Within vdW-DF3-opt2, Sc5S6 [C2/m] (remark: doubtful: it includes the strain energy of another functional's geometry) is found to have a formation energy of -2.18 eV per atom.
orthorhombic TiIr₅ [Cmmm] was studied in r2SCAN, where its formation energy equals -0.49 eV per atom.
monoclinic Pb₄Cd₃S₃Se₄ [Cm] was studied in SevenNet-l3i5 (machine-learned potential), where its formation energy equals -0.52 eV per atom.
PrMn2Ge2 [I4/mmm] was studied in PBEsol (remark: doubtful), where its formation energy equals -0.45 eV per atom.
Within WC, LiYF4 [I41/a] is found to have a formation energy of -3.91 eV per atom.
Within r²SCAN+D3(BJ), hexagonal V₄GaC₃ [P6₃/mmc] is found to have a formation energy of -0.65 eV per atom.
monoclinic ordered Hf₀.₆Ti₀.₄S₀.₈Se₁.₂ [Cm] was studied in mBEEF (remark: doubtful: it includes the strain energy of another functional's geometry), where its formation energy equals -1.40 eV per atom.
monoclinic Cs₂AsP₂ [C2/m] was studied in PBEsol, where its formation energy equals -0.46 eV per atom.